Simulation summary

## rhombohedral MoSTe (space group R3m), -1.2% biaxial strain in the (0001) plane
PBE+D3(BJ) results
frequency of the lowest Γ-point optical mode (negative values denote imaginary frequencies): 162.0 cm⁻¹